Computed values

| compound | space group | theory | N(E) within ~0.2 eV of E_F [states/eV per atom] |
|---|---|---|---|
| La2Cu2O5 | C2/m | HSE06 | 0.149 |